Computed values

B3PW91 predicts that KLuO2 (P63/mmc) (+6.75% shear strain between [1-100] and [11-20]) has a calculated minimum direct band gap of 5.551 eV.

r2SCAN+rVV10 predicts that GaBr2I (P-1) (under an applied pressure of 4 GPa) has a cell volume per atom of 28.5 Å^3/atom.